DFT results

When monoclinic La5Ta2O12 in C2/m, no. 12 is calculated with HSE06 hybrid DFT, the high-frequency dielectric constant ε∞ is 4.51, the refraction index is 2.12, the linear birefringence is 0.429, the sub-gap reflectivity R is 0.130 and the optical polarizability is 38.3 Å³ per formula unit.